Simulation summary

Crystal & Symmetry & Method & Phonon-limited resistivity at 300 K [μΩ cm] \\
\hline
Zr2TiHfN4 & P3m1 & DFT-PBEsol & 18.1 \\